First-principles data

With HSE12s, we obtain for a sheet of MoTlOCl4 in C2 (2 layers) an ionization potential (IP) of 7.39 eV. Calculations on a (100)-oriented Cs₂CdGeTe₄ surface in I4̄2m, #121 (slab thickness = 13.5 Å) with HISS+SOC yield an ionization potential (IP) of 5.58 eV.